Computed values

* hcp Ru(0001) / L12 Al3Sc(111) junction, listed from the bottom up, matched at 13:3 surface cells, strained by up to 1.3%, each crystal's close-packed rows turned from the last one's by 16°: RPBE (remark: the same calculation in r2SCAN missed its lab check; an idealized interface) W_ad of the Ru/Al3Sc interface with Ru below 3.26 J m⁻²
* MoCl5_ads on molybdenum (321): r²SCAN+rVV10//rev-vdW-DF2 (remark: the same calculation in rev-vdW-DF2 missed its lab check on binding energies; some starts fell apart, so it may be short-lived) Gibbs adsorption energy within the harmonic approximation at 200 °C and 10 Pa -6.18 eV, Gibbs adsorption energy within the harmonic approximation at 300 °C and 10 Pa -5.90 eV, Gibbs adsorption energy within the harmonic approximation at 400 °C and 10 Pa -5.61 eV
* β-Ga2O3 (C2/m), carbon-carbon pair (C(O)–C(O)), in its lowest form at each charge: DD-r²SCAN (remark: not checked against measurements) trap level E_t − E_v (2+/+) 3.55 eV, pressure coefficient of ε(+2/+1) − E_V -12 meV/GPa, pressure coefficient of the (+2/+1) transition level relative to the conduction band, as depth below the CBM 56 meV/GPa
* aqueous cleavage of the B-N bond of B(OH)2-NHBH2 (a cluster model of boron nitride) by HF2⁻, 3 further explicit waters, etchant at 1 mol/L, associative path: ωB97M-V/C-PCM//B3LYP-D4 (remark: this method missed its lab check; the change with temperature is unreliable) log10 of the Eyring rate constant per bond (s⁻¹) at 80 °C and 1 M etchant 1.3
* the aqueous conversion of [Zr(O2)(OH)3(H2O)]⁻ (roughly trigonal prismatic, singlet, ligand bound by 2 O) to [Zr(O2)(OH)3]⁻ (trigonal bipyramidal, singlet, ligand bound by 2 O), balanced by liquid water; ligand, in any protonation state: peroxide: ωB97M-V/SMD//B3LYP-D4 with no outer waters (remark: not checked against measurements) standard Gibbs energy change at 25 °C 5.0 kJ/mol
* amorphous In-Ga-Zn oxide (In:Ga:Zn = 3:1:2), O atom (bonded to 1 In, 2 Ga and 1 Zn; 3.79 Å from the defect) at interstitial H (charge -1; as a hydroxyl; nearest metals In at 2.6 Å, In at 2.6 Å, Ga at 2.7 Å, Zn at 2.8 Å and In at 3.1 Å): DFT-r2SCAN (remark: not checked against measurements; a learned potential made the glass; it may ionize in a larger cell; metals trap two of the electrons, and in HSE06 such forms are almost never as stable as charge +1; without the cell's charged background, about 0.2 eV higher per unit of positive charge; with the core hole its sign may differ) O 1s binding energy shift in the initial-state approximation, relative to the O mean in the pristine film 0.04 eV, initial-state ΔBE(O 1s) vs. the same atom without the defect -0.36 eV
* Al (Fm-3m), pair of substitutional titanium atoms on the Al sublattice, 108-site supercell, 3.85 Å apart, on lattice sites 3.99 Å apart, sharing 4 host neighbours: DFT-r2SCAN (remark: this method missed its lab check on indium's pairs in Cu and Ag) pair binding energy (positive when binding is favorable) 0.149 eV
* hydroxylated bixbyite In2O3(111), with 3.4 bridging OH per nm², after replacing 0.6 OH per nm² by Cl, 1.78 nm² cell: rev-vdW-DF2//r²SCAN+rVV10 vacuum level shift relative to the unmodified surface, referenced to the electrostatic potential deep in the slab 0.34 eV
* alpha-Al2O3, carbon-zirconium pair (C(O)–Zr(Al)), charge -1, C1 symmetry: RPBE at r²SCAN's lattice mean separation of the defect's carbon atom from 2 neighbouring aluminum atoms 1.866 Å
* amorphous InGaZnO4 with a surface OH density of 6.9 nm⁻², surface Ga atom (bonded to 4 O, and to N of the adsorbate; 0.9 Å below the adsorbate-free surface's top heavy atom; one of 2 alike) beside intact adsorbed Sn(NMe2)4, coverage 0.86 per nm²: HSE06 ΔSCF on r²SCAN+rVV10 geometries (remark: its lab check passed, but had no case like this; one small patch, and a learned potential made the glass; the surface is metastable, as it has a lower form; its calibration, in a metal, may not carry over; at best metastable, as a reacted form is lower) BE(Ga 2p3/2) relative to E_vac of the surface prior to adsorption (single-line experimental calibration) 1122.18 eV
* F_O defect in a-In-Ga-Zn-O with a cation ratio of In:Ga:Zn = 1:4:1, at an O site originally bonded to Zn at 1.96 Å, Zn at 1.98 Å, Ga at 2.02 Å, In at 2.17 Å, Fermi level at the conduction band minimum, against ½F2 and ½O2: DFT-r2SCAN (remark: a learned potential made the glass; not checked against measurements; one site in one model) defect formation energy E^f[X^q] for q = +1 -0.82 eV, defect formation energy E^f[X^q] for q = -1 0.29 eV
* copper interstitial in hydrogenated SiCN glass, 39 at.% hydrogen, charge -1, mean over cells' lowest sites: DFT-r2SCAN (remark: the glass is a bond-switching model) Cu Bader charge 0.26 e, net spin moment 0 μ_B
* SiC (F-43m), S on Si's site at the coherent twin boundary on (111), a rotation twin, charge 0: DFT-r2SCAN Bader charge on S at the site closest to the fault plane 0.12 e, nearest-neighbor distance of S on the site nearest the fault plane 1.789 Å, Bader charge on S in the bulk-like region far from the fault 0.12 e, nearest-neighbor distance of S far from the fault 1.801 Å, relaxation volume far from the fault 1.8 Å^3
* diamond (C), substitutional palladium dopant, charge -1, 3 unpaired electrons, no free-carrier scattering, 1e20 defects/cm³: PBEsol (partly with r²SCAN force constants) + T-matrix and Boltzmann transport (remark: the same calculation in r2SCAN missed its lab check on dopants that give free carriers; leaves out scattering by the defect's spin or reorientation; from a small supercell, whose images affect the defect strongly) mean inverse phonon lifetime at 4 THz from defect-induced force-constant changes alone 0.26 ns⁻¹, mean inverse phonon lifetime at 6 THz from defect-induced force-constant changes alone 1.4 ns⁻¹, mean inverse phonon lifetime at 8 THz from defect-induced force-constant changes alone 5.5 ns⁻¹, mean inverse phonon lifetime at 12 THz from defect-induced force-constant changes alone 160 ns⁻¹, mean inverse phonon lifetime at 16 THz from defect-induced force-constant changes alone 140 ns⁻¹, mean inverse phonon lifetime at 24 THz from defect-induced force-constant changes alone 100 ns⁻¹
* the aqueous cleavage of the Si-Ge bond of Si(GeH3)2(OH)-GeH3 (a cluster model of SiGe) by HF2⁻, 3 further explicit waters, etchant at 1 mol/L, associative path: ωB97M-V/C-PCM//B3LYP-D4 (remark: this method missed its lab check; in ωB97M-V/SMD it lies below a neighboring minimum, so is no barrier from that side) relative Gibbs energy of the third transition state (hydrogen transfer, 25 °C, separated reactants = 0) 57.6 kJ/mol
* 2% biaxially tensile-strained free-standing ML 2H-MoS2 containing one Mo_S defect: r²SCAN+rVV10 (remark: such values missed their lab check) trap level E_t − E_v (+/0) 0.12 eV, trap depth E_c − E_t (+/0) 1.17 eV, position of the +1/0 defect transition level relative to E_vac -5.89 eV, trap level E_t − E_v (0/-) 1.11 eV, trap depth E_c − E_t (0/-) 0.19 eV, position of the 0/-1 defect transition level relative to E_vac -4.91 eV
* amorphous TiO2 with 4.1 OH per nm², reaction O-H* + MoO2Cl2 → O-MoO2Cl* + HCl at a full inhibitor layer of 3-hexyne (bound by hexyne + H* → C6H11*; 2.7 per nm²), 1.46 nm² cell: r²SCAN+rVV10 (remark: an unconfirmed saddle; one patch of a glass that a learned potential made) reacting H···Cl separation at the transition state 1.41 Å, reacting Mo···O separation at the transition state 2.12 Å, reacting O···H separation at the transition state 1.43 Å, reacting Mo···Cl separation at the transition state 3.59 Å
* the gas-phase reaction ScEt3 → ScEt2 + Et: PBE0-D3(BJ) (remark: not checked against measurements) enthalpy of bond dissociation at 298 K 271.1 kJ/mol, entropy change of the reaction at 298 K and 1 bar 182 J/(mol K)
* gas-phase reaction SnMe3(tBu) → SnHMe3 + Me2C=CH2: ωB97M-V//PBE0-D3(BJ) (remark: not checked against measurements) one-step enthalpy of the transition state relative to the reactants at 298 K 333.1 kJ/mol, activation Gibbs energy ΔG‡ at 298 K and 1 bar for a single step 331 kJ/mol, activation Gibbs energy ΔG‡ at 500 K and 1 bar for a single step 329 kJ/mol, activation Gibbs energy ΔG‡ at 700 K and 1 bar for a single step 327 kJ/mol
* AuAl (P21/m), 0.2 at.% excess Al, cell with β = 92°: r²SCAN + transition-state theory with r²SCAN vibrations (remark: this method missed its lab check on diffusion in compounds; a lower path may exist) Arrhenius activation energy of the b-axis net-transport diffusion coefficient (not the tracer one) of Au at 300 °C 1.06 eV, log₁₀ of the b-axis Au diffusivity for net mass transport (not the tracer diffusivity) in cm²/s at 100 °C -18.5, log₁₀ of the b-axis Au diffusivity for net mass transport (not the tracer diffusivity) in cm²/s at 300 °C -14.0, log₁₀ of the b-axis Au diffusivity for net mass transport (not the tracer diffusivity) in cm²/s at 400 °C -12.5, frequency factor D_0 of the gold net-transport diffusivity (not the tracer value), b-axis direction 2e-05 cm²/s, activation volume for net-transport (non-tracer) diffusion of Au along the b axis 0.65 atomic volumes
* sinoite (Si2N2O), boron-vacancy pair (B(Si)–V(N)), charge 0, atom: O with 1 B at 1.38 Å and 1 Si at 1.65 Å, 1.4 Å from the defect: r²SCAN ΔSCF (remark: such values missed their lab check) O 1s core-level shift (CLS) referenced to the ideal bulk crystal 0.27 eV, initial-state component of the oxygen 1s XPS chemical shift, referenced to the defect-free host 0.31 eV, screening contribution to the O 1s binding-energy shift with respect to the pristine crystal -0.04 eV
* zincblende AlN with 12.5% B cation substitution, stress-free, one quasi-random Al42B6N48 cell: r²SCAN+rVV10 (remark: not checked against measurements) energy referenced to the wurtzite polymorph 39.4 meV per formula unit
* thermal-mode ALD of Mo3Si, step 1 MoI4, step 2 SiH4, on the Si-terminated Mo3Si(110) growth surface, doses: 10 Pa for 2 s then 100 Pa for 10 s, with 5 s purges: a mean-field microkinetic model on RPBE//rev-vdW-DF2 (worse than guessing on published processes) (remark: this model missed its lab check; growth from the precursor alone may be false; some by-products' volatility is assumed; unlimited, CVD-like growth from an endless supply of gas, off the film's composition) net Mo deposition per ALD cycle at 300 °C 1500 atoms/nm², net Si deposition per ALD cycle at 300 °C 3000 atoms/nm², net Mo deposition per ALD cycle at 400 °C 18000 atoms/nm², net Si deposition per ALD cycle at 400 °C 37000 atoms/nm²
* the gas-phase ion-pair formation e⁻ + WBr2 → WBr⁺ + Br⁻ + e⁻: CCSD(T)//ωB97X-D3(BJ) (remark: not checked against measurements) thermochemical threshold at 0 K 8.39 eV
* Hf0.5Zr0.5O2 with the monoclinic P21/c structure, Y acceptors on 6.25% of the cation sublattice, O-site vacancies (1.56%) providing charge compensation, clamped to the polar phase's (001) plane at -1% biaxial strain, in its own lowest orientation, one quasi-random Hf15Zr15Y2O63 cell: r²SCAN+rVV10 (remark: not checked against measurements) shortest lattice parameter of the pseudocubic cell 5.004 Å, intermediate edge length of the pseudocubic cell 5.210 Å, pseudocubic long-axis length 5.338 Å
* dissociative ionization of gaseous TeOCl into TeCl + O⁺ + 2 e⁻ by electron impact: B2GP-PLYP-D3(BJ)//ωB97X-D3(BJ) (remark: not checked against measurements) thermochemical threshold at 0 K 17.19 eV
* defect associate of a vacant Al site and O replacing N at the 180° (21-30) domain boundary in wurtzite-type AlN, an IDB* with a kink every 2½ cells, whose step moves those kinks, charge -2, defect at (0.333, 0.667, 0) and (-0.333, 0.333, 0) of the non-polar parent's cell, one defect per 82 Å² of wall: r²SCAN+rVV10 (remark: not checked against measurements; uncorrected for its images' field, which can attract the wall) overall DW propagation barrier across the defect site (easier direction) 1.676 eV, maximum cumulative energy rise as the domain wall passes the defect, harder direction 1.771 eV
* free-standing (001) slab of monoclinic (P21/c) Hf0.5Zr0.5O2 with 6 cation layers, Hf and Zr in alternate planes, at +3% biaxial strain, bare: r²SCAN+rVV10 (remark: not checked against measurements) avg. bond length of surface O (CN = 2) 2.05 Å, average q_Bader of surface O bound to 2 cations -1.29 e, avg. bond length of surface O (CN = 3) 2.10 Å, average q_Bader of surface O bound to 3 cations -1.32 e
* gaseous AlMe2(SH), name: dimethyl(sulfanyl)aluminium: ωB97M-V without VV10//ωB97X-D3(BJ) permanent dipole moment 1.63 D
* wurtzite AlN with Mg on 4.17% of the cation sites and Si on 4.17% of the cation sites, stress-free, one quasi-random Al44Mg2Si2N48 cell, uniform polarization reversal through the layered hexagonal structure: r²SCAN+rVV10 transition-state volume per cation 19.62 Å^3, transition-state c/a ratio 1.302, calculated bandgap (at the transition state) 3.75 eV
* Σ21 (4-21)[11-2] symmetric tilt grain boundary in CsCl-type RuAl: DFT-PBEsol (remark: not checked against measurements) work of separation into two free surfaces 4.04 J m⁻²
* gaseous MgCl(OtBu)⁻, doublet, anion of: (tert-butoxo)chloromagnesium: ωB97X-D3(BJ) Hirshfeld charge of the magnesium atom 0.07 e, Hirshfeld charge of the chlorine atom -0.49 e, Hirshfeld charge of the tert-butoxy group -0.58 e, Hirshfeld spin population ρ_spin(Mg) 0.90, Hirshfeld spin population ρ_spin(Cl) 0.05, sum of Hirshfeld atomic spin populations over the tert-butoxido ligand 0.04